compound	symmetry	case	theory	result
α-Bi2Te3	-	-	HSE06 with spin-orbit coupling where it matters, at 300 K	density-of-states mass of the electrons in HSE06 0.35 mₑ
Cd2SiO4	Fddd	-	HSE	density-of-states mass of the electrons in HSE06 0.33 mₑ; complexity factor of the electrons in HSE06 1; electron mass in HSE06, in the lightest direction 0.29 mₑ; electron mass in HSE06, in the heaviest direction 0.36 mₑ; assured complexity factor of the electrons in HSE06 1; assured density-of-states mass of the electrons in HSE06 0.33 mₑ
AlGeSi3Te	R-3m	-	HSE06 with spin-orbit coupling where it matters, at 300 K	density-of-states mass of the electrons in HSE06 1.86 mₑ
Ga3ZnON3	P3m1	-	HSE06 with spin-orbit coupling where it matters, at 300 K	density-of-states mass of the electrons in HSE06 0.22 mₑ
2H-SnS2	P-3m1	-	HSE	density-of-states mass of the electrons in HSE06 1.74 mₑ; complexity factor of the electrons in HSE06 7.4; electron mass in HSE06, in the lightest direction 0.36 mₑ; electron mass in HSE06, in the heaviest direction 1.00 mₑ; assured complexity factor of the electrons in HSE06 7.4; assured density-of-states mass of the electrons in HSE06 1.74 mₑ
AlB4P4N	R3m	-	HSE06 with spin-orbit coupling where it matters, at 300 K	density-of-states mass of the electrons in HSE06 1.71 mₑ
AlGaGeSiAs2	P6_3mc	-	HSE06 with spin-orbit coupling where it matters, at 300 K	density-of-states mass of the electrons in HSE06 2.17 mₑ
GaSiTe	R-3m	-	HSE06 with spin-orbit coupling where it matters, at 300 K	density-of-states mass of the electrons in HSE06 1.58 mₑ
SrSe2	P6_3/mmc	-	HSE06 with spin-orbit coupling where it matters, at 300 K	density-of-states mass of the electrons in HSE06 0.75 mₑ
ScAsSe2S	Pnma	-	HSE06 with spin-orbit coupling where it matters, at 300 K	density-of-states mass of the electrons in HSE06 0.84 mₑ
In5As3Se3	Pmm2	-	HSE06 with spin-orbit coupling where it matters, at 300 K	density-of-states mass of the electrons in HSE06 0.09 mₑ
SbTeI	Pnma	carriers: electrons	HSE06 with spin-orbit coupling where it matters, at 300 K	density-of-states mass of the electrons in HSE06 1.26 mₑ
Th3P4	I-43d	-	HSE06 with spin-orbit coupling where it matters, at 300 K	density-of-states mass of the electrons in HSE06 0.48 mₑ
HgBiSbS4	C2/m	-	HSE	density-of-states mass of the electrons in HSE06 0.42 mₑ; complexity factor of the electrons in HSE06 1; electron mass in HSE06, in the lightest direction 0.30 mₑ; electron mass in HSE06, in the heaviest direction 0.89 mₑ; least vertical distance from the electrons' band to the next, near its edge, in HSE06 0.55 eV; assured complexity factor of the electrons in HSE06 1